DFT results

With PBE+D3, we obtain for Cs2SnGeBr3Cl3 (Pmmm) (remark: doubtful: the cell and its end members may not have kept one structure) an energy of mixing from Cs2SnGeBr6 and Cs2SnGeCl6 in the P4/mmm structure of -0.191 meV/atom. Calculations on BrCl₅Cs₂GeSn (#47) with PBE+D3 (remark: doubtful: the cell and its end members may not have kept one structure) yield an energy of mixing from Cs2SnGeBr6 and Cs2SnGeCl6 in the P4/mmm structure of -2.101 meV/atom.